crystal  space group  method  result
WRu2Ir  Cmcm  DFT (r2SCAN)  V/N 14.2 Å³ per atom
NaCo2F5  Cmcm  r2SCAN+U  me* (DOS) 25 m₀; effective density of states for electrons at T = 300 K 3.1e+21 cm^-3; energy distance to the next-lowest conduction band with the same spin orientation 0.00 eV; hole density-of-states effective mass 44 m₀; effective density of states in the valence band at 300 K 7.2e+21 cm^-3; energy offset ΔE to the next same-spin valence band 0.00 eV
PuNbO4  C2/c  r2SCAN+U  magnitude of ms(Pu) with SOC 4.28 μB
SrLa2Ag2  Cmcm  DFT (r2SCAN)  interband contribution to ε2 at 0.5 eV 83; interband contribution to ε2 at 0.75 eV 54; interband contribution to ε2 at 1 eV 36; interband contribution to ε2 at 1.25 eV 27; interband contribution to ε2 at 1.5 eV 19; interband contribution to ε2 at 2 eV 11
BaYMg6  P-6m2  DFT (r2SCAN)  barium 5p occupation number per atom 6.0; centre of gravity of the occupied Ba 5p states with respect to the Fermi energy -13.66 eV; yttrium 4d occupation number per atom 2.8; centre of gravity of the occupied Y 4d states with respect to the Fermi energy -0.96 eV
Ca3Cu4Zn2  C2/m  DFT (r2SCAN)  wavelength at the reflectance minimum 670 nm; reflectivity at the bottom of the spectral dip 69 %
Rb2AuH3  C2/c  hybrid DFT (HSE06)  calculated band gap Eg 1.83 eV
CaAg5Ga7  Imm2  DFT (r2SCAN)  g(EF) 0.27 per eV per atom
Cu4ZrS4  I-42m  DFT (r2SCAN)  calculated lowest direct bandgap 2.01 eV
VFe2Pd  P4/mmm  DFT (r2SCAN)  vanadium 3d occupation number per atom 3.9; centre of gravity of the occupied V 3d states with respect to the Fermi energy -2.14 eV; iron 3d occupation number per atom 6.7; centre of gravity of the occupied Fe 3d states with respect to the Fermi energy -2.80 eV; palladium 4d occupation number per atom 9.3; centre of gravity of the occupied Pd 4d states with respect to the Fermi energy -4.05 eV
C8H10Br2Cl4N6O2Pd  P-1  r2SCAN+rVV10  energy above the convex hull 129 meV atom⁻¹; cohesive energy of the solid 4.40 eV atom⁻¹; calculated density 2.41 g/cc
TiCoNiSn  F-43m  DFT (r2SCAN)  C11 216 GPa; C12 135 GPa; C44 100 GPa
La2InO2  I4/mmm  r2SCAN shifted to the HSE06 gap  calculated absorption onset energy minus bandgap 0.13 eV; lowest photon energy with direct absorption coefficient α_dir ≥ 10 μm⁻¹ 0.43 eV; ideal PCE at 0.5 μm absorber thickness (direct transitions only) 0.5 %
Lu3SCl7  P3m1  r2SCAN+rVV10  formation enthalpy -2.54 eV atom⁻¹
AgBiSBr2  Cmcm  hybrid DFT (HSE06)  calculated band gap Eg 1.35 eV
CeRhSn2  Cmcm  DFT (r2SCAN)  cerium 5d occupation number per atom 2.1; centre of gravity of the occupied Ce 5d states with respect to the Fermi energy -2.35 eV; cerium 4f occupation number per atom 1.2; centre of gravity of the occupied Ce 4f states with respect to the Fermi energy -0.40 eV; rhodium 4d occupation number per atom 8.5; centre of gravity of the occupied Rh 4d states with respect to the Fermi energy -2.43 eV
C10H11CdNO8  P-1  r2SCAN+rVV10  C45 6.1 GPa; C46 -3.9 GPa; C56 0.9 GPa
ordered Ba0.5Sr0.5LaSe2  P2/m  r2SCAN+rVV10  bare conduction-electron plasma energy Ep 3.74 eV; lowest principal unscreened plasma frequency 3.53 eV; lowest-energy plasmon 1.57 eV; width of the transparency window above the plasmon 0.00 eV; solar absorptance of an opaque sample 62 %; visible transmittance T_vis at a film thickness of 10 nm 84 %
NiC4O4·6H2O  P2_1/c  r2SCAN+U+rVV10  ⟨q_Bader⟩(Ni) 1.40 e; ⟨q_Bader⟩(H) 0.64 e; ⟨q_Bader⟩(C) 0.86 e; ⟨q_Bader⟩(O) -1.25 e
BaPdP  P2_1/c  r2SCAN+rVV10 shifted to the HSE06 gap  index of refraction at 589 nm for light polarized 5° from the c-axis 2.09; refractive index along the b axis at 589 nm 2.63; principal refractive index at 589 nm (axis close to the bc-plane normal) 3.43
CaYAu6  C2/m  DFT (r2SCAN)  bare conduction-electron plasma energy Ep 5.73 eV; lowest principal unscreened plasma frequency 5.38 eV; lowest-energy plasmon 11.35 eV; −ε′/ε″ (633 nm) 1.7; solar absorptance of an opaque sample 29 %; visible transmittance T_vis at a film thickness of 10 nm 47 %
Sc6RhAg5  Cmmm  DFT (r2SCAN)  average volume of scandium atoms by Bader partitioning 11.8 Å3; average volume of rhodium atoms by Bader partitioning 28.4 Å3; average volume of silver atoms by Bader partitioning 26.6 Å3
double perovskite Ba2NiWO6  -  r2SCAN+U  me* (DOS) 4.4 m₀; effective density of states for electrons at T = 300 K 2.3e+20 cm^-3; energy distance to the next-lowest conduction band with the same spin orientation 0.16 eV; hole mass 2.8 m₀; hole density-of-states effective mass 9.6 m₀; effective density of states in the valence band at 300 K 7.5e+20 cm^-3
Fe2PtGa  P4/mmm  DFT (r2SCAN)  Fe–Fe nearest-neighbor distance 2.61 Å; minimum Pt–Ga interatomic distance 2.61 Å
Rb3KCr2Cl9  P-3m1  r2SCAN+U+rVV10  magnetic moment at the Cr site 3.10 μB
LiPbUS4  Imma  DFT (r2SCAN)  sulfur 3p occupation number per atom 4.6; band center ε_3p − E_VBM of occupied S states -2.19 eV
Ba2Pt6InSi  C2/m  DFT (r2SCAN)  R at λ = 450 nm 52 %; R at λ = 550 nm 52 %; R at λ = 633 nm 51 %; R at λ = 650 nm 51 %
Y3AuZn2  P4/mmm  DFT (r2SCAN)  V/N 22.7 Å³ per atom
NbVS5  P2_1/m  r2SCAN+rVV10  niobium 4d occupation number per atom 4.0; vanadium 3d occupation number per atom 3.7; centre of gravity of the occupied V 3d states with respect to the Fermi energy -2.59 eV; sulfur 3p occupation number per atom 4.4; centre of gravity of the occupied S 3p states with respect to the Fermi energy -3.93 eV
MgCrSe2  P4/mmm  DFT (r2SCAN)  interband contribution to ε2 at 3 eV 1.4; interband contribution to ε2 at 5 eV 6.6
ScCoC2  P4/nmm  DFT (r2SCAN)  wavelength at the reflectance minimum 410 nm; reflectivity at the bottom of the spectral dip 40 %
Fr2RbZnF6  Fm-3m  DFT (r2SCAN)  g(EF) 0.72 per eV per atom